Calculated properties

ZnPt$_5$Sc$_2$, (100)-oriented film, about 8 Å thick, orientation given in the ordered crystal's axes, with iridium in place of the outermost platinum | optB86b-vdW | density of electronic states g(E) within roughly 0.2 eV on either side of the Fermi level 0.538 states/eV per atom